Computed values

PBE0-D3(BJ)/SMD//B3LYP-D4 with 12 explicit outer waters gives the aqueous equilibrium [Ag(CH2N5)(H2O)] + CH2N5⁻ ⇌ [Ag(CH2N5)2]⁻ + H2O (ligand, in any protonation state: 5-aminotetrazolate) (remark: the same calculation in ωB97M-V/SMD missed its lab check; the method's mean absolute error on like measurements is 3.3 log units) a log10 of the complex formation constant at 25 °C of 4.5. LC-ωPBE-D3(BJ)/SMD//B3LYP-D4 with no outer waters predicts that the binding of the C5H7O2⁻ anion to [Fe(C5H7O2)(H2O)4]²⁺ yielding [Fe(C5H7O2)2(H2O)2]⁺ + 2 H2O in water (ligand, in any protonation state: acetylacetonate) (remark: the same calculation in ωB97M-V/SMD missed its lab check; the method's mean absolute error on like measurements is 10.4 log units) has a log10 of the complex formation constant at 25 °C of 22.4. PBE0-D3(BJ)/SMD//B3LYP-D4 with 12 explicit outer waters gives the reaction of aqueous [ZnI(H2O)5]⁺ with I⁻ yielding dissolved [ZnI2(H2O)2] plus 3 H2O (remark: the same calculation in ωB97M-V/SMD missed its lab check; the method's mean absolute error on like measurements is 3.3 log units) a log10 of the complex formation constant at 25 °C of 2.8. r2SCAN-D4/SMD//B3LYP-D4 with no outer waters predicts that the aqueous equilibrium [Co(C2H8N2)(H2O)4]³⁺ + C2H8N2 ⇌ [Co(C2H8N2)2(H2O)2]³⁺ + 2 H2O (ligand, in any protonation state: ethylenediamine) (remark: the same calculation in ωB97M-V/SMD missed its lab check; the method's mean absolute error on like measurements is 10.1 log units) has a log10 of the complex formation constant at 25 °C of 24.8. ωB97M-V/SMD//B3LYP-D4 with 12 explicit outer waters predicts that the aqueous equilibrium [Ru(C3H2O4)2(H2O)2]⁻ + C3H2O4²⁻ ⇌ [Ru(C3H2O4)3]³⁻ + 2 H2O (ligand, in any protonation state: malonate) (remark: this method missed its lab check; the method's mean absolute error on like measurements is 2.5 log units) has a log10 of the complex formation constant at 25 °C of 2.3 and a ΔrG⦵(25 °C) of -13.1 kJ mol⁻¹. ωB97M-V/C-PCM//B3LYP-D4 with no outer waters gives the reaction [Bi(C2H8N2)(H2O)5]³⁺ + C2H8N2 ⇌ [Bi(C2H8N2)2(H2O)4]³⁺ + H2O in aqueous solution (ligand, in any protonation state: ethylenediamine) (remark: the same calculation in ωB97M-V/SMD missed its lab check) a log10 of the complex formation constant at 25 °C of 16.4. LC-ωPBE-D3(BJ)/SMD//B3LYP-D4 with no outer waters predicts that the reaction [Pd(C2H3N3)(H2O)3]²⁺ + C2H3N3 ⇌ [Pd(C2H3N3)2(H2O)2]²⁺ + H2O in aqueous solution (ligand, in any protonation state: 1,2,4-triazole) (remark: the same calculation in ωB97M-V/SMD missed its lab check; the method's mean absolute error on like measurements is 10.4 log units) has a log10 of the complex formation constant at 25 °C of 9.9. ωB97M-V/SMD//B3LYP-D4 with no outer waters predicts that the reaction [Mn(H2O)6]³⁺ + NO3⁻ ⇌ [Mn(HNO3)(OH)(H2O)4]²⁺ + H2O in aqueous solution (ligand, in any protonation state: nitrate) (remark: this method missed its lab check; the method's mean absolute error on like measurements is 9.3 log units) has a log10 of the complex formation constant at 25 °C of 4.2 and a ΔrG⦵(25 °C) of -24.2 kJ mol⁻¹.